Simulation summary

Q: What does r2SCAN give for a (0001)-oriented surface of InSnTe (R-3m)?
A: The E_vac − E_VBM is 4.95 eV.

Task: estimate the HSE06+D3 result for AgGaTe4Zn2 (I-42m).
Answer: heat of formation -0.41 eV per atom

Q: What does linear response in r²SCAN give for AlGe2La (P-3m1)?
A: The electron-phonon coupling constant λ is 0.87.

Task: estimate the time-dependent LDA result for MgPt5P (P4/mmm).
Answer: energy loss at the strongest EEL peak by time-dependent density functional theory 27.6 eV

Task: estimate the the bands' velocities (r²SCAN, with PBEsol's spin-orbit correction) result for NbW7 (P4/mmm).
Answer: ħω_p (r²SCAN) 5.78 eV

Q: What does Boltzmann equation in r²SCAN+U give for MnO4V (Imma) (remark: without scattering by spins)?
A: The r2SCAN+U Boltzmann-transport phonon thermal conductivity anisotropy factor (highest/lowest direction) at T = 300 K is 3.97, the lattice thermal conductivity κl along the lowest-conductivity direction, calculated with r²SCAN+U at 300 K is 4.55 W/m-K and the κl,avg (300 K, phonon BTE, r2SCAN+U) is 12.32 W/m-K.

Q: What does HSE06 give for As4Os (C2/m)?
A: The calculated electronic band gap is 0.57 eV.

Task: estimate the r²SCAN+U result for O12P3Ti2V (R3c).
Answer: incompressibility 142 GPa

Q: What does r²SCAN with independent particles and HSE06's gap, at 589 nm give for La2Ti2O7 (Cmc21)?
A: The birefringence at 589 nm (if below the direct band gap) is 0.031 and the refractive index at 589 nm (for photon energies below the direct gap) is 2.22.

Q: What does Meep, on r²SCAN+rVV10 give for Sc5SnTe5 (C2/m)?
A: The extinction ratio of the wire grid at 365 nm is 22.9 dB and the optical transmission through the wire-grid polarizer (WGP) at 365 nm is 66 %.

Q: What does r²SCAN+rVV10 give for Hg2ZnTe2S (Cmc21)?
A: The lattice thermal conductivity along the most conductive direction at 300 K (BTE, r2SCAN) is 0.61 W/m-K.

Q: What does r2SCAN give for Cu2MgPd6 (P42/mnm)?
A: The current spin polarization (I_maj − I_min)/(I_maj + I_min) is 0.00 %, the minimum plasma energy ħω_p over all directions is 4.44 eV, the plasma frequency maximized over polarization directions is 4.57 eV, the resistivity–MFP product is 12.0 10⁻¹⁶ Ω m², the resistivity × electron MFP, best axis is 10.5 10⁻¹⁶ Ω m² and the resistivity–mean free path product along the least favorable axis is 12.9 10⁻¹⁶ Ω m².

Q: What does r2SCAN give for a (001)-oriented surface of GaSeZr (P4/nmm)?
A: The work function Φ is 4.99 eV.

Task: estimate the r2SCAN result for a (10-11)-oriented surface of NiRh3 (P63/mmc).
Answer: surface energy σ 2.42 J/m2

Task: estimate the AMSET without the carriers' screening of phonons (r²SCAN's bands fitted to HSE06's, with spin-orbit coupling) result for beta-NaFeO2-type magnesium tin nitride.
Answer: fraction of electron scattering due to polar phonons in the pure crystal at 300 K 63 %, n-type power factor anisotropy at 300 K (AMSET, best-axis peak over worst-axis value at the same doping) 1.0, n-type PF_max at 300 K (AMSET, best axis) 4.1 μW/(cm K²), electron conductivity σn at 300 K (10¹⁹ electrons/cm³, AMSET) 320 S/cm and AMSET carrier mobility at an n-type doping level of 10¹⁹ cm⁻³ and T = 300 K 200 cm²/Vs

Q: What does r²SCAN, intrinsic part, bands filled at 300 K give for SbTeSe3 (P-1)?
A: The unconventional spin Hall conductivity (r²SCAN, spin polarisation along the spin flow) is 3 ħ/e S/cm and the σSH (r2SCAN) is 0 ħ/e S/cm.

Task: estimate the r²SCAN, from the Fermi surface result for N7OTi8 (Fm-3m).
Answer: average Drude plasma frequency 4.52 eV

Q: What does r2SCAN give for the (10-10) surface of TiVGeC (P63mc)?
A: The work function Φ is 4.01 eV.

Task: estimate the Boltzmann equation in r²SCAN, with Mg's mass set to 40.1 result for CoMgN2Sr (C2/m) (temperature: 300, mass of: Mg, mass: 40.1).
Answer: mean phonon Γ/ω at 300 K (r2SCAN BTE, atomic mass of one species altered) 1.77 %, share of κ_lat due to interband phonon tunnelling at 300 K (r2SCAN, Boltzmann equation, mass substitution on one element) 1.71 %, relative weight of four-phonon processes in the scattering of heat-conducting phonons at 300 K after changing the mass of one atomic species (r2SCAN Boltzmann transport) 4.9 % and phonon MFP at 50% κL accumulation at 300 K from the r2SCAN BTE with the atomic mass of one element modified 49.4 nm

Task: estimate the r²SCAN+U result for mcbirneyite (copper(II) orthovanadate) (remark: without scattering by spins).
Answer: lattice thermal conductivity along the a axis at 300 K from the Boltzmann transport equation with r2SCAN+U 3.22 W/m-K, b-axis κL at 300 K from the phonon BTE with r2SCAN+U 2.15 W/m-K, r²SCAN+U Boltzmann transport lattice thermal conductivity κ_lat along [001] at 300 K 3.20 W/m-K, maximum directional κL at 300 K from the r2SCAN+U phonon Boltzmann transport equation 4.08 W/m-K and average lattice thermal conductivity of the isotopically pure crystal at 300 K (BTE, r2SCAN+U) 2.85 W/m-K

Q: What does r2SCAN give for the (10-1) surface of Sb5Se (Cm)?
A: The surface energy σ is 0.21 J/m2.

Q: What does r²SCAN+rVV10 give for In3RbS5 (P2/m)?
A: The G-modulus is 20 GPa and the elastic modulus is 52 GPa.

Q: What does r2SCAN give for a (01-12)-oriented surface of AlCr3Mg2S8 (R-3m)?
A: The surface energy σ is 0.75 J/m2.

Task: estimate the Boltzmann equation in r²SCAN+rVV10 result for BaS2Sn (P21/c).
Answer: proportion of κL due to wave-like phonon tunnelling at 300 K (Boltzmann equation, r2SCAN) 8.22 %, max-to-min anisotropy ratio of the phonon thermal conductivity at 300 K from r²SCAN BTE calculations 2.29, lattice thermal conductivity along the least conductive direction at 300 K (BTE, r2SCAN) 0.81 W/m-K, ⟨Γ/ω⟩ (phonon BTE, r2SCAN, 300 K) 2.33 % and orientation-averaged phonon thermal conductivity at 300 K from r²SCAN Boltzmann transport calculations 1.32 W/m-K

Q: What does LAK give for Mg2Si (Fm-3m)?
A: The calculated difference between the direct and fundamental band gaps (LAK) is 1.92 eV.

Q: What does rev-vdW-DF2 give for aluminium monoselenide (AlSe) (P63/mmc)?
A: The ρ is 3.51 g cm⁻³ and the E_hull (compound itself excluded from the hull) is -5 meV/atom.

Q: What does r²SCAN's bands fitted to HSE06's (with spin-orbit coupling) give for ordered Mg0.25Cd0.75Se (P-43m)?
A: The HSE06 band gap of the underlying bands, including spin–orbit coupling is 1.90 eV.

Q: What does r²SCAN+U+rVV10 give for vanadyl molybdate (VMoO5) (P4/n)?
A: The four-phonon contribution to the total scattering rate of heat-carrying phonons at 300 K (BTE, r2SCAN+U) is 7.7 %, the Λ50 (r2SCAN+U phonon BTE, 300 K) is 28.1 nm and the r²SCAN+U+vdW polycrystal-to-single-crystal lattice thermal conductivity ratio at 300 K and 50 nm grain size is 61.9 %.

Task: estimate the optB86b-vdW result for ScSe3 (Cmcm).
Answer: average volume per atom 21.1 A^3/atom

Q: What does r²SCAN+rVV10 give for a (001)-oriented surface of BaHf4N6 (Cmcm) (remark: may be polar)?
A: The surface energy σ is 1.65 J/m2.

Q: What does r2SCAN give for Ag4Se2Te (P1)?
A: The net magnetic moment μ is 0.00 μB/atom.

Task: estimate the r²SCAN+rVV10 result for Au3Na8 (R-3m).
Answer: incompressibility 24 GPa